Computed values

MgF2(110)/CsH(100) interface, lattice match 2 | r²SCAN+rVV10 with HSE06 band edges | valence-band edge of MgF2 above that of CsH -4.64 eV | conduction-band edge of MgF2 above that of CsH 1.77 eV
Sb2Se3(101) with a CaS(100) overlayer, lattice match 2 | r²SCAN+rVV10 | ideal work of separation (W_sep) 0.354 J/m² | shortest interfacial contact distance 3.02 Å | interfacial dipole shift -0.536 eV